First-principles data

Q: What does r2SCAN give for In₂Sn (space group C2/m)?
A: The density of states within about 0.2 eV of the Fermi level is 0.444 states/eV per atom.

Q: What does PBEsol give for the (010) surface of NiAgSe3 (space group C2/m) (17.3 Å film)?
A: The density of states within about 0.2 eV of the Fermi level is 0.594 states/eV per atom.

Q: What does PBEsol+D3(BJ) give for CaCu₄Zn₄ (space group I4/m)?
A: The density of states within about 0.2 eV of the Fermi level is 0.370 states/eV per atom.

Q: What does PBEsol give for a (001) slab of Ti₂Al (space group Pnma) (film thickness 12.6 Å)?
A: The density of states within about 0.2 eV of the Fermi level is 0.927 states/eV per atom.